First-principles data

Q: What does r2SCAN+U shifted to the HSE06 gap give for CaFe2(SeO3)4 (P1)?
A: The refractive index at 589 nm (at 26° from b) is 1.93, the refractive index at 589 nm (at 13° from c) is 2.05 and the refractive index at 589 nm (at 14° from a) is 2.10.